Calculated properties

Q: What does LAK on r2SCAN geometries give for heavily doped Si (Fd-3m) with Ga substituting for 1.56% of the host atoms (7.7×10²⁰ cm⁻³) (periodic array of neutral dopants, at the undoped r2SCAN lattice, no spin-orbit coupling) (remark: not checked against measurements)?
A: The Fermi level position below the valence band maximum of the undoped host at the same hole concentration with a jellium background is 0.254 eV.

Task: estimate the TASK on r2SCAN geometries result for heavily doped Si (Fd-3m) with B substituting for 1.56% of the host atoms (7.7×10²⁰ cm⁻³) (periodic array of neutral dopants, at the undoped r2SCAN lattice, no spin-orbit coupling) (remark: not checked against measurements).
Answer: energy of the VBM above the Fermi level for the undoped host at the same hole concentration, assuming rigid bands 0.290 eV and N(EF) of the undoped host with rigid bands at the same hole concentration 4.2e+21 per eV per cm³

Task: estimate the TASK on r2SCAN+rVV10 geometries result for WS₂ (2H polytype, P63/mmc) containing 3.7×10²⁰ V atoms per cm³ on 2% of its W lattice sites (bulk layered crystal, periodic array of neutral dopants, at the undoped r2SCAN+rVV10 lattice, no spin-orbit coupling) (remark: not checked against measurements).
Answer: energy of the VBM above the Fermi level for the undoped host at the same hole concentration, assuming rigid bands 0.280 eV and N(EF) of the undoped host with rigid bands at the same hole concentration 2e+21 per eV per cm³

Task: estimate the TASK on r2SCAN geometries result for Si₃Ge (P-4m2) containing 1.5×10²¹ B atoms/cm³ in place of 4.17% of the Si atoms (ordered alloy, periodic array of neutral dopants, site beside 4 Si, at the undoped r2SCAN lattice, site symmetry -42m, no spin-orbit coupling) (remark: not checked against measurements; another form is close in energy, and other methods may prefer it).
Answer: Fermi level position below the valence band maximum 0.479 eV and distance of the Fermi level below the bottom of the conduction band 1.127 eV

Q: What does r²SCAN give for heavily beryllium-doped GaAs (F-43m, 1.4×10²¹ dopant atoms/cm³ on 6.25% of the gallium sites) (periodic array of neutral dopants, at the undoped r2SCAN lattice, no spin-orbit coupling) (remark: not checked against measurements)?
A: The energy of the VBM above the Fermi level for the undoped host at the same hole concentration, assuming rigid bands is 0.348 eV and the N(EF) of the undoped host with rigid bands at the same hole concentration is 6.4e+21 per eV per cm³.

Task: estimate the r²SCAN result for the F-43m SiGe host with gallium incorporated at 0.926% of the germanium lattice positions (2.2×10²⁰ cm⁻³) (ordered alloy, periodic array of neutral dopants, at the undoped r2SCAN lattice, no spin-orbit coupling) (remark: not checked against measurements).
Answer: Fermi level position below the valence band maximum of the undoped host at the same hole concentration with a jellium background 0.137 eV

Q: What does TASK on r2SCAN+rVV10 geometries give for MoSe₂ (2H polytype, P63/mmc) containing 3.2×10²⁰ As atoms per cm³ on 1% of its Se lattice sites (bulk layered crystal, periodic array of neutral dopants, at the undoped r2SCAN+rVV10 lattice, no spin-orbit coupling) (remark: not checked against measurements)?
A: The Fermi level position below the valence band maximum of the undoped host at the same hole concentration with a jellium background is 0.190 eV.

Task: estimate the r2SCAN on r2SCAN+rVV10 geometries result for 2H-MoS2 (P63/mmc) with Nb on 4.17% of the Mo sites (7.7×10²⁰ cm⁻³) (bulk layered crystal, periodic array of neutral dopants, at the undoped r2SCAN+rVV10 lattice, no spin-orbit coupling) (remark: not checked against measurements).
Answer: energy of the VBM above the Fermi level for the undoped host at the same hole concentration, assuming rigid bands 0.382 eV and N(EF) of the undoped host with rigid bands at the same hole concentration 3.4e+21 per eV per cm³

Task: estimate the HSE06 on r2SCAN geometries result for Si₃Ge (P-4m2) containing 1.5×10²¹ Al atoms/cm³ in place of 12.5% of the Ge atoms (ordered alloy, periodic array of neutral dopants, at the undoped r2SCAN lattice, no spin-orbit coupling) (remark: not checked against measurements).
Answer: Fermi level position below the valence band maximum 0.399 eV and distance of the Fermi level below the bottom of the conduction band 1.228 eV

Q: What does TASK on r2SCAN geometries give for InAs (F-43m) with Be on 1.56% of the In sites (2.8×10²⁰ cm⁻³) (periodic array of neutral dopants, at the undoped r2SCAN+rVV10 lattice, no spin-orbit coupling) (remark: not checked against measurements)?
A: The energy of the VBM above the Fermi level for the undoped host at the same hole concentration, assuming rigid bands is 0.119 eV and the N(EF) of the undoped host with rigid bands at the same hole concentration is 3.6e+21 per eV per cm³.

Task: estimate the LAK on r2SCAN geometries result for GaN (P63mc) with Mg on 2.78% of the Ga sites (1.2×10²¹ cm⁻³) (periodic array of neutral dopants, at the undoped r2SCAN lattice, no spin-orbit coupling) (remark: not checked against measurements).
Answer: energy of the VBM above the Fermi level for the undoped host at the same hole concentration, assuming rigid bands 0.159 eV and N(EF) of the undoped host with rigid bands at the same hole concentration 1.2e+22 per eV per cm³

Task: estimate the r²SCAN result for heavily gallium-doped SiGe (F-43m, 1.5×10²¹ dopant atoms/cm³ on 6.25% of the germanium sites) (ordered alloy, periodic array of neutral dopants, at the undoped r2SCAN lattice, no spin-orbit coupling) (remark: not checked against measurements).
Answer: Fermi level position below the valence band maximum 0.428 eV and distance of the Fermi level below the bottom of the conduction band 1.130 eV

Task: estimate the TASK on r2SCAN geometries result for the F-43m SiGe host with indium incorporated at 3.7% of the germanium lattice positions (8.7×10²⁰ cm⁻³) (ordered alloy, periodic array of neutral dopants, at the undoped r2SCAN lattice, no spin-orbit coupling) (remark: not checked against measurements; the Fermi level is uncertain).
Answer: Fermi level position below the valence band maximum 0.360 eV and distance of the Fermi level below the bottom of the conduction band 1.285 eV

Task: estimate the LAK on r2SCAN geometries result for Si3Ge (P-4m2) with B on 2.08% of the Si sites (7.5×10²⁰ cm⁻³) (ordered alloy, periodic array of neutral dopants, site beside 4 Si, at the undoped r2SCAN lattice, site symmetry -42m, no spin-orbit coupling) (remark: not checked against measurements; another form is close in energy, and other methods may prefer it).
Answer: Fermi level position below the valence band maximum 0.277 eV and distance of the Fermi level below the bottom of the conduction band 1.156 eV

Q: What does LAK on r2SCAN geometries give for the F-43m SiGe host with boron incorporated at 0.926% of the germanium lattice positions (2.2×10²⁰ cm⁻³) (ordered alloy, periodic array of neutral dopants, at the undoped r2SCAN lattice, no spin-orbit coupling) (remark: not checked against measurements)?
A: The energy of the VBM above the Fermi level for the undoped host at the same hole concentration, assuming rigid bands is 0.134 eV and the N(EF) of the undoped host with rigid bands at the same hole concentration is 2.5e+21 per eV per cm³.

Q: What does TASK on r2SCAN geometries give for the F-43m SiGe host with gallium incorporated at 0.926% of the silicon lattice positions (2.2×10²⁰ cm⁻³) (ordered alloy, periodic array of neutral dopants, at the undoped r2SCAN lattice, no spin-orbit coupling) (remark: not checked against measurements)?
A: The energy of the VBM above the Fermi level for the undoped host at the same hole concentration, assuming rigid bands is 0.153 eV and the N(EF) of the undoped host with rigid bands at the same hole concentration is 2.2e+21 per eV per cm³.

Task: estimate the r²SCAN result for Si₃Ge (space group P-4m2) in which B replaces 2.08% of the Ge atoms (2.5×10²⁰ cm⁻³) (ordered alloy, periodic array of neutral dopants, at the undoped r2SCAN lattice, no spin-orbit coupling) (remark: not checked against measurements).
Answer: Fermi level position below the valence band maximum of the undoped host at the same hole concentration with a jellium background 0.147 eV

Task: estimate the TASK on r2SCAN geometries result for B-substituted 4H-SiC (P63mc, 2.78% of Si atoms replaced, dopant density 1.3×10²¹ cm⁻³) (periodic array of neutral dopants, site beside 4 C (hexagonal), at the undoped r2SCAN lattice, site symmetry 3m, no spin-orbit coupling) (remark: not checked against measurements; another form is close in energy, and other methods may prefer it).
Answer: Fermi level position below the valence band maximum of the undoped host at the same hole concentration with a jellium background 0.203 eV

Q: What does r²SCAN give for Ga-doped 3C-SiC (F-43m) with 3.7% of the Si sites substituted (1.8×10²¹ cm⁻³) (periodic array of neutral dopants, at the undoped r2SCAN lattice, no spin-orbit coupling) (remark: not checked against measurements)?
A: The energy of the VBM above the Fermi level for the undoped host at the same hole concentration, assuming rigid bands is 0.180 eV and the N(EF) of the undoped host with rigid bands at the same hole concentration is 1.4e+22 per eV per cm³.

Q: What does HSE06 on r2SCAN geometries give for the F-43m InAs host with germanium incorporated at 3.7% of the arsenic lattice positions (6.6×10²⁰ cm⁻³) (periodic array of neutral dopants, at the undoped r2SCAN+rVV10 lattice, no spin-orbit coupling) (remark: not checked against measurements)?
A: The energy of the VBM above the Fermi level for the undoped host at the same hole concentration, assuming rigid bands is 0.212 eV and the N(EF) of the undoped host with rigid bands at the same hole concentration is 4.8e+21 per eV per cm³.

Q: What does LAK on r2SCAN geometries give for the F-43m InP host with magnesium incorporated at 3.7% of the indium lattice positions (7.3×10²⁰ cm⁻³) (periodic array of neutral dopants, at the undoped r2SCAN+rVV10 lattice, no spin-orbit coupling) (remark: not checked against measurements)?
A: The Fermi level position below the valence band maximum is 0.175 eV and the distance of the Fermi level below the bottom of the conduction band is 1.813 eV.

Task: estimate the HSE06 on r2SCAN geometries result for SiGe (F-43m) with B on 3.12% of the Ge sites (7.3×10²⁰ cm⁻³) (ordered alloy, periodic array of neutral dopants, at the undoped r2SCAN lattice, no spin-orbit coupling) (remark: not checked against measurements).
Answer: energy of the VBM above the Fermi level for the undoped host at the same hole concentration, assuming rigid bands 0.291 eV and N(EF) of the undoped host with rigid bands at the same hole concentration 4e+21 per eV per cm³

Task: estimate the LAK on r2SCAN geometries result for Si₃Ge (space group P-4m2) in which Ga replaces 6.25% of the Ge atoms (7.5×10²⁰ cm⁻³) (ordered alloy, periodic array of neutral dopants, at the undoped r2SCAN lattice, no spin-orbit coupling) (remark: not checked against measurements).
Answer: Fermi level position below the valence band maximum 0.269 eV and distance of the Fermi level below the bottom of the conduction band 1.154 eV

Q: What does r2SCAN on r2SCAN+rVV10 geometries give for 2H-MoSe₂:As (P63/mmc, 6.25% Se-site substitution, [As] = 2.0×10²¹ cm⁻³) (bulk layered crystal, periodic array of neutral dopants, at the undoped r2SCAN+rVV10 lattice, no spin-orbit coupling) (remark: not checked against measurements; the sampled k-points may miss some valleys)?
A: The Fermi level position below the valence band maximum of the undoped host at the same hole concentration with a jellium background is 0.464 eV.